First-principles data

| compound | space group | functional | result |
|---|---|---|---|
| InOsO4 | P21/c | HSE06 hybrid DFT | calculated band-gap energy 1.71 eV |
| Gd5Po2O10Cl3 | C2/m | r2SCAN meta-GGA | per-atom electron population of the occupied Gd(5d) states 1.2; band center ε_5d − E$_{VBM}$ of occupied Gd states -2.30 eV; per-atom electron population of the occupied Gd(4f) states 7.1; band center ε_4f − E$_{VBM}$ of occupied Gd states -2.29 eV; per-atom electron population of the occupied Po(6p) states 1.8; band center ε_6p − E$_{VBM}$ of occupied Po states -4.09 eV |
| Pd2Au3Zn | P-1 | r2SCAN meta-GGA | atomic volume 16.0 A^3/atom |
| Cs$_{4}$GeBr$_{6}$ | R$\bar{3}$c | r²SCAN+rVV10 | nearest-neighbour bond length d(Ge–Br) 2.85 Å; nearest-neighbour bond length d(Cs–Br) 3.52 Å |